Q: What does harmonic transition-state theory on r2SCAN+rVV10//rev-vdW-DF2 give for the dissociation of adsorbed CH3CHC into adsorbed CH2CHC and H on Rh(211) (remark: the same calculation in rev-vdW-DF2 missed its lab check on barriers; the slab's lower magnetic state isn't used)?
A: The log10 of the forward rate coefficient in s⁻¹ at 200 °C is 11.6, the log10 of the forward rate coefficient in s⁻¹ at 300 °C is 11.7, the log10 of the forward rate coefficient in s⁻¹ at 400 °C is 11.8 and the log10 of the reverse rate coefficient in s⁻¹ per surface site at 300 °C, for unit coverages of the reacting species is 7.3.

Task: estimate the r2SCAN ΔSCF on HSE06 geometries result for a Si atom (bonded to 3 O at 1.64 Å and 1 Ge at 2.46 Å; 1.4 Å into the amorphous SiO2 from the interface) in a stack of SiO2/Si0.5Ge0.5(001) stack with the Si0.5Ge0.5 coherently strained to silicon (remark: atoms' shifts narrowly missed their lab check; one small model of the interface; the alloy is an ordered stand-in; the frozen core made Si's shifts 12% too large in test molecules; includes this model's interface dipole).
Answer: core-level shift (CLS) of Si 2p from its mean binding energy at interior sites of the Si0.5Ge0.5 3.13 eV

Task: estimate the rev-vdW-DF2 result for BBr* on Mo(321) (remark: some starts fell apart, so it may be short-lived).
Answer: shortest B–Mo bond length between adsorbate and surface 2.20 Å, shortest Br–Mo bond length between adsorbate and surface 2.73 Å and internal B-Br bond length of the adsorbate 2.09 Å

Task: estimate the ωB97M-V//ωB97X-D3(BJ) result for the gas-phase dissociation Ge(SiMe3)Cl3⁺ → Ge(SiMe3)Cl2⁺ + Cl (remark: not checked against measurements).
Answer: dissociation energy at 0 K 1.70 eV

Task: estimate the r2SCAN on r2SCAN+rVV10 geometries result for a C atom (bonded to 3 C and La; one of 3 alike) of intact adsorbed La(iPrCp)3 on silanol-terminated SiO2 (α-cristobalite, (101) face) with 4.9 single ≡Si–OH sites per nm² (coverage 0.61 per nm²).
Answer: Bader charge on C in the ground state -0.16 e and initial-state C 1s CLS range over like atoms (max − min) 0.20 eV

Task: estimate the PBE0-D3(BJ) result for the gas-phase reaction PCl2(NCO) → PCl2 + NCO.
Answer: interatomic distance from phosphorus to the nitrogen atom of the leaving ligand in the reactant 1.681 Å, summed Wiberg-Mayer bond order to the departing ligand 0.87, relaxed bond stiffness (inverse compliance) of the bond being cleaved 337 N/m, q_Bader(leaving ligand) in the reactant -0.74 e and electronic dissociation energy with fragments kept at their geometries in the reactant 356 kJ mol⁻¹

Q: What does optB88-vdW//rev-vdW-DF2 give for the decomposition of adsorbed N(CH3)2 to adsorbed CH3NCH2 and adsorbed H on silicon-terminated TiSi(210) (indexed with b < c < a) (remark: not checked against measurements)?
A: The reaction energy relative to isolated adsorbed species, without coadsorbate interactions is 0.20 eV.

Task: estimate the r2SCAN on r2SCAN+rVV10 geometries result for a freestanding (001)-oriented monoclinic ZrO2 (P21/c) thin film with a thickness of 4 cation layers (in-plane lattice relaxed, with areas as cut, bare) (remark: not checked against measurements; the film left that phase as it relaxed, and what it became depends on the search).
Answer: surface excess energy per unit area relative to the parent crystal, averaged over both sides 1.011 J m-2, relative energy ΔE referenced to monoclinic P21/c bulk 423.7 meV per cation and absolute value of the vacuum-level discontinuity across the film 0.00 eV

Task: estimate the PBEsol ΔSCF on r2SCAN+rVV10 geometries result for a surface Ru atom (bonded to O and 9 Ru, and to C of the adsorbate; 1.1 Å below the adsorbate-free surface's top heavy atom) beside the adsorbed product of the step RuCp2 → C10H9Ru* + H* (RuCp2 dissociates at a C-H bond of a ring) on (0001) face of ruthenium with 25% of its hcp hollows filled by oxygen in a 2×2 superstructure (coverage 0.99 per nm²) (remark: its lab check passed, but had no case like this; the product may have lower forms).
Answer: Ru 3d5/2 XPS peak position on a Fermi-referenced binding-energy scale calibrated with one measured line 280.16 eV and XPS chemical shift of Ru 3d5/2 from the substrate component 0.17 eV

Q: What does r2SCAN+rVV10//rev-vdW-DF2 give for the dissociation of adsorbed OCHNCHC(O)O into adsorbed OCHNCHCO and O on Cu(111) (remark: not checked against measurements)?
A: The reaction energy relative to isolated adsorbed species, without coadsorbate interactions is 0.71 eV.

Q: What does r2SCAN+rVV10 give for the ligand transfer F* + Hacac → acac* + HF, which hands acac to a top Hf atom (originally bonded to 6 F) on HfF4(100) (1.52 nm² cell)?
A: The ΔE_ZPE for the barrier measured from the adsorbed state is -0.12 eV, the ZPVE correction to the saddle-point energy relative to isolated reactants is -0.07 eV, the ZPE correction to E_ads before reaction is 0.05 eV and the zero-point energy correction to the reaction energy, from separated reactants to separated products is -0.09 eV.

Q: What does RPBE//rev-vdW-DF2 give for the dissociation of adsorbed HN(CH3)2 into adsorbed CH3NHCH2 and H on Co(0001) (remark: not checked against measurements)?
A: The reaction energy relative to isolated adsorbed species, without coadsorbate interactions is 0.30 eV.